First-principles data

formula; space group; case; theory; remark; result
titanium(III) nitride (TiN); Fm3̄m, #225; cleavage along a (100) plane doped with Zr at Ti sites, Zr coverage 2.79 nm⁻², i.e. 1 per 4 surface primitive cells, neutral supercell, 2.12 Å interplanar spacing at the cut, both fracture faces terminated by Ti and N; r²SCAN; not checked against measurements; "relaxed ΔW_sep per Zr atom (bulk-to-surface E_seg, negative if embrittling) -0.53 eV; relative change in relaxed cleavage energy compared with the pristine crystal -8.0 %; relaxed cleavage energy (sum over both faces) 2.72 J m⁻²"
oxygen vacancy (V_O) in the vicinity of the HfSiO₄/Si(001) interface; -; 0.4 Å deep in a-HfSiO₄ from interface 1 (top (001) surface of Si); HISS; "one site in one model; a lower structure may be missing; the same calculation in HSE06 missed its lab check"; defect level (+2/0) above EV of silicon 0.13 eV
clean Ir(111); -; ordered monolayer of the alcohol C18H38O (R-OH → RO* + ½ H2, R = octadecyl); BEEF-vdW on rev-vdW-DF2 geometries; this kind of calculation missed its lab check; grafting density giving the lowest per-molecule energy (of 3.93, 4.49 and 5.24) 5.24 molecules/nm²
α-quartz SiO₂(0001) with a geminal silanol surface concentration of 9.7 × 10¹⁴ cm⁻²; -; "surface O atom (bonded to Si; accepting an H bond from N, accepting an H bond from O; level with the adsorbate-free surface's top heavy atom) beside reacted HNEt2 (turned into C4H12N (with H from the slab, with no bond to the surface)), adsorbate coverage of 0.70 per nm²"; r2SCAN+rVV10; other products may be lower; "length of the O–Si bond 1.59 Å; H···A hydrogen-bond length (accepted from O) 1.49 Å; H···A hydrogen-bond length (accepted from N) 1.36 Å"
reaction Mo(C₆H₆)₂(g) + 2 SiH₃CH₃(g) → MoSi₂(s) + 7 C₂H₂(g) + 5 H₂(g); -; -; RPBE//rev-vdW-DF2; this method missed its lab check, putting depositions too far uphill; "ZPE-uncorrected reaction energy (electronic energies only) 13.88 eV; ΔG at 200 °C with each gas at 1 bar 6.49 eV; ΔG at 300 °C with each gas at 1 bar 5.17 eV; ΔG at 400 °C with each gas at 1 bar 3.83 eV"
beta-gallium sesquioxide; C2/m, #12; Zn–S defect pair (Zn_Ga–S_O), charge +3, at a 6-fold site of Ga and a 4-fold site of O, C1 but nearly Cs symmetry, local vibrational mode: the highest of 2; r²SCAN; its lab check passed, but had no case like this; isotopic shift of the harmonic frequency on replacing the defect's ³²S with ³⁴S -6.6 cm-1
m-hafnium(IV) oxide; -; vacancy–Si defect pair (Va_Hf–Si_Hf), charge -3, C1 symmetry, local vibrational mode: the highest of 3, mainly a stretch of O-Si; r²SCAN; its lab check passed, but had no case like this; "harmonic frequency ω 1096 cm-1; harmonic frequency with the defect's ²⁸Si replaced by ³⁰Si 1083 cm-1; harmonic vibrational frequency with ¹⁸O substituted for ¹⁶O at an O site 1.58 Å from the defect Si atom 1069 cm-1"
amorphous In-Ga-Zn oxide (In:Ga:Zn = 3:1:1); -; "Ga atom (neighbours O at 1.86, 1.88, 1.95, 1.97 and 2.12 Å; nearest metal In at 2.97 Å; 2.2 Å from the defect) at an O vacancy (charge +2; the missing O was bonded to 1 In and 2 Ga; nearest metals Ga at 2.1 Å, Ga at 2.2 Å, In at 2.8 Å, In at 3.4 Å and In at 3.5 Å)"; r²SCAN; "not checked against measurements; a learned potential made the glass; without the cell's charged background, about 0.2 eV higher per unit of positive charge; with the core hole its sign may differ"; "initial-state Ga 1s core-level binding energy shift relative to the Ga average in the defect-free film 0.10 eV; Ga 1s binding energy shift in the initial-state approximation, relative to the same atom without the defect 0.42 eV"
bare Si(111), with adatoms and rest atoms (2×2); -; one impact of a neutral 50 eV Ar atom, θi = 0°, b = 1.28 Å from Si at −1.3 Å and 1.35 Å from Si at −1.8 Å relative to the top, T_slab = 0 K, at max force on the projectile; r2SCAN molecular dynamics; one trajectory, not a mean; "total force on the impinging particle 28.3 eV/Å; internuclear distance between the projectile and the closest Si atom 1.60 Å; projectile depth below the topmost host atom (negative if above) 0.70 Å; Ek(projectile) 32.05 eV"
ZrO₂ in non-crystalline form; -; reaction Zr-O + H2S → Zr-SH + H-O of one molecule with one Zr-O bond, before the molecule arrives at one representative 2.04 Å Zr–O bond, attacked Zr coordinated by 6 O, leaving O by 3 Zr at 106° and 142° to that bond; r2SCAN+rVV10; a learned potential made the glass; "Bader charge on Zr at the site of attack 2.65 e; Bader charge of the leaving oxygen -1.31 e"
Se substituted for the threefold-coordinated N of a dangling bond backed by three Ga, near the interface of SiO₂ with the polar faces of Al₀.₂₅Ga₀.₇₅N; -; in the Al₀.₂₅Ga₀.₇₅N, 1.1 Å away from interface 2 with SiO₂, nitrogen face (0001̄); r²SCAN; "one site in one model; a metastable level in HSE06; the defect moves or rebonds away from this site; the same calculation in HSE06 missed its lab check"; "thermodynamic charge-state transition energy (+2/+1) from the valence band top of Al₀.₂₅Ga₀.₇₅N 0.82 eV; thermodynamic charge-state transition energy (+1/0) from the valence band top of Al₀.₂₅Ga₀.₇₅N 0.63 eV"
free-standing Hf₀.₅Zr₀.₅O₂ slab (parent phase: monoclinic P21/c, orientation: (111), cation layers: 5); -; alternating planes of hafnium and zirconium, uptake of 3 HCl per 49 Å² cell on each face; r2SCAN+rVV10; "the same calculation in HSE06 missed its lab check; sensitive to the arrangement of H; the k-mesh can miss a band edge"; ionization energy from the bulk VBM averaged over both surfaces 9.05 eV
clean Ag(111); -; "band of the antisymmetric deformation of CH3 bonded to Si (mixed with the antisymmetric deformation of CH3 bonded to N; 6 modes per cell) at the reacting site after the step SiMe3(NMe2) → SiMe3* + NMe2*, in-plane cell area of 1.2 nm²"; PBEsol; "such values missed their lab check in r2SCAN+rVV10; the product may have lower forms"; harmonic vibrational frequency (intensity-weighted average) 1368 cm-1
Si-O bond breaking by HF₂⁻(aq) in SiO₂ modeled as a Si(OH)₂F-OSi(OH)₃ cluster; -; plus 4 explicit H2O, etchant conc. 1 M, proceeding associatively; ωB97M-V/SMD//B3LYP-D4; "this method missed its lab check; the vibrations don't confirm a saddle"; "gas-phase electronic contribution to the activation free energy at 25 °C 25.4 kJ/mol; continuum solvation component of the Gibbs free energy barrier at 25 °C 8.6 kJ/mol; ZPE contribution to ΔG‡ at 25 °C -1.2 kJ/mol; thermal enthalpy contribution to the Gibbs free energy of activation at 25 °C 1.3 kJ/mol; entropic contribution (−TΔS‡) to the Gibbs free energy of activation at 25 °C -1.7 kJ/mol"
sapphire (aluminum(III) oxide); -; vacancy–Hf defect pair (Va_Al–Hf_Al), q = -3, S = 1/2, approximately C1 symmetry; HSE06; -; "summed spin population Σρ(Al) 0.04 electrons; summed spin population Σρ(Hf) 0.67 electrons; summed spin population Σρ(O) 0.29 electrons"
cubic diamond (carbon); -; S–Al defect pair (S_C–Al_C), ground-state configuration in each charge state; HSE06; -; "Ω_rel at q = 0 17.9 Å3; minimum dE_f/dε over defect orientations for biaxial tensile strain in the (001) plane, charge state 0 -1079 meV/%; (dE_f/dε_∥)_max over orientations, (001) biaxial strain, tension positive, q = 0 -849 meV/%; strain derivative of the defect formation energy for uniaxial stress along [110] (tensile strain positive), charge state 0, minimum over defect orientations -714 meV/%; strain derivative of the defect formation energy for uniaxial stress along [110] (tensile strain positive), charge state 0, maximum over defect orientations -354 meV/%"
H_i near Al₂O₃/In-terminated InP(001); -; 6.1 Å into the InP from interface 2, the lower cation-terminated (001) face of InP against Al2O3, bonded to 1 P at charge +1, bonded to 1 In at charge -1; HISS; "one site in one model; one charge is only metastable; the same calculation in HSE06 missed its lab check"; thermodynamic charge-state transition energy (+1/0) from the valence band top of InP 1.79 eV
zinc monoxide (ZnO); -; H–vacancy defect pair (Hᵢ–Va_Zn), M_tot = 1 μ_B at q = 0, M_tot = 0 μ_B at q = -1; HSE06; such energies were too low in their lab check; "Eem for electron capture at q = 0 (vertical, if radiative) 1.01 eV; E_opt (vertical), hole photoionization to the valence band from charge 0 1.53 eV"
AlN(0001) with a 3:4 ratio of adsorbed F to top-layer Al; -; "surface Al atom (bonded to F and 3 N; 1.7 Å below the adsorbate-free surface's top heavy atom) beside intact adsorbed BCl3, adsorbate coverage of 1.00 per nm²"; r2SCAN ΔSCF on r2SCAN+rVV10 geometries; "its lab check passed, but had no case like this; the slab has an unscreened polarization field; a bond of the surface opens"; ΔBE_final(Al 2p3/2) vs. substrate peak 0.41 eV
free-standing 2H-WSe₂ monolayer with an adsorbed Te atom; -; -; r2SCAN+rVV10; not checked against measurements; E_form of the neutral state, Te-rich limit (μ_Te = bulk Te) 1.63 eV
Mn atom dissolved interstitially in amorphous Si₂N₂O; -; in charge state +1, mean value across supercells; PBEsol on r2SCAN geometries; "not checked against measurements; a learned potential made the glass; the guest binds to a flaw of the glass in some cells; may be too low, as a lower state was found; a lower path may be missing"; migration barrier over 10 Å from the lowest-energy site 1.84 eV
GaN (P63mc) with Mn on 2.78% of the Ga sites (1.2×10²¹ cm⁻³); -; periodic array of neutral dopants, at the undoped r2SCAN lattice, site symmetry 3m, no spin-orbit coupling; LAK on r2SCAN geometries; not checked against measurements; "magnetic moment per impurity atom 4 μ_B; atom-resolved magnetic moment M(Mn) 3.72 μ_B; mag. moment on the atoms bonded to Mn -0.05 μ_B"
elementary step CH₂OH* → CH₂* + OH* on RuAl(110) with mixed Al/Ru termination; -; -; harmonic transition-state theory on r2SCAN+rVV10//rev-vdW-DF2; "the same calculation in rev-vdW-DF2 missed its lab check on barriers; the slab's lower magnetic state isn't used"; "decadic logarithm of the forward rate coefficient in s⁻¹ at 200 °C 11.8; decadic logarithm of the forward rate coefficient in s⁻¹ at 300 °C 12.1; decadic logarithm of the forward rate coefficient in s⁻¹ at 400 °C 12.3; log10 of the reverse rate coefficient in s⁻¹ per surface site at 300 °C, for unit coverages of the reacting species 1.1"
RuTi; Pm3̄m, #221; Cd diffusion via vacancies, Ti sublattice, paired with V_Ti, rich limits at the elemental references or the onset of spontaneous vacancy formation, other compounds not considered; PBEsol on r2SCAN geometries; "the same calculation in r2SCAN missed its lab check; may not be converged with the cell's size; an upper bound; diffusion in real samples may be far faster"; "activation energy for diffusion including vacancy formation in the ruthenium-rich limit 5.08 eV; activation energy for diffusion including vacancy formation in the titanium-rich limit 6.59 eV"
SiCl₂N(C(CH₃)(NCH₃))(CH₃) adsorbed on a cobalt/silicon-terminated CoSi₂(110) slab; -; -; optB88-vdW//rev-vdW-DF2; the same calculation in rev-vdW-DF2 missed its lab check; ΔEf (references: CH₄(g), NH₃(g), SiH₄(g), HCl(g), H₂(g)) 0.22 eV
a-In–Ga–Zn–O with cation ratio In:Ga:Zn = 1:4:1; -; "Ga atom (bonded to 4 O; 3.26 Å from the defect) at an O vacancy (charge +2; the missing O was bonded to 2 In and 1 Ga; nearest metals In at 2.3 Å, Ga at 2.7 Å, In at 2.8 Å, Ga at 3.1 Å and Ga at 3.3 Å)"; LAK on r2SCAN geometries; "such values missed their lab check; a learned potential made the glass"; ⁷¹Ga QCC (C_Q) 18.1 MHz
tungsten hemicarbide (W₂C); P3̄1m, #162; La diffusion via vacancies, substituting for W, as a complex with a vacant W site; RPBE on r2SCAN geometries; not checked against measurements; solute–vacancy binding enthalpy at 0 K (positive when the pair is bound) 2.13 eV
gaseous PClBr2; -; name: dibromochlorophosphine; G0W0@ωB97X-D3(BJ)//ωB97X-D3(BJ); -; "EB of occupied level 1 (numbered from the HOMO, degenerate levels grouped) 10.1 eV; EB of occupied level 2 (numbered from the HOMO, degenerate levels grouped) 10.8 eV; EB of occupied level 3 (numbered from the HOMO, degenerate levels grouped) 11.1 eV; EB of occupied level 4 (numbered from the HOMO, degenerate levels grouped) 11.4 eV; EB of occupied level 5 (numbered from the HOMO, degenerate levels grouped) 12.2 eV; EB of occupied level 6 (numbered from the HOMO, degenerate levels grouped) 12.5 eV"
a-In–Ga–Zn–O with cation ratio In:Ga:Zn = 3:2:1; -; "Ga atom (bonded to 4 O; 2.56 Å from the defect) at interstitial H (charge -1; as a hydroxyl; nearest metals Ga at 2.3 Å, Ga at 2.6 Å, Zn at 2.6 Å, Ga at 2.7 Å and In at 2.9 Å)"; r²SCAN; "such values missed their lab check; a learned potential made the glass; it may ionize in a larger cell; metals trap two of the electrons, and in HSE06 such forms are almost never as stable as charge +1"; "⁷¹Ga QCC (C_Q) -24.2 MHz; asymmetry ηQ of the quadrupole coupling tensor 0.86"
OsAl; Pm-3m; Au migration by the vacancy mechanism, on Os's site, paired with a vacancy of Os, rich limits set by the pure elements or spontaneous vacancies, ignoring other compounds; r²SCAN; "this method missed its lab check; an upper bound; diffusion in real samples may be far faster"; "activation energy for diffusion including vacancy formation in the osmium-rich limit 4.34 eV; activation energy for diffusion including vacancy formation in the aluminum-rich limit 3.45 eV"
F-segregated Ir(111)/wz-AlN(0001̄) coincidence interface, N-terminated; -; interfacial solute density of one atom per 0.77 nm², 4:3 surface cells in coincidence at 30°, AlN side strained by 1% and 1%; r²SCAN; "not checked against measurements; an idealized interface, with no sites tried inside the AlN; a lower, rearranged form isn't counted; a lower, rearranged form on a fracture surface isn't counted; the fracture surfaces are metastable; includes a transfer of charge that parted faces wouldn't have"; free-surface segregation energy, solute on the AlN fracture surface, referenced to a substitutional site in bulk iridium (negative if bound) -4.17 eV
pentatitanium trisilicide (Ti₅Si₃); P6₃/mcm, #193; fluorine trapped by the silicon vacancy, vacancy creation plus F insertion beside 3 Ti, HF dissociating to supply F and give off H₂, removed Si at the pure element's chemical potential; RPBE on rescaled r2SCAN geometries; not checked against measurements; "dissolution energy neglecting zero-point vibrations 2.76 eV; solution energy including r2SCAN zero-point energy 2.69 eV"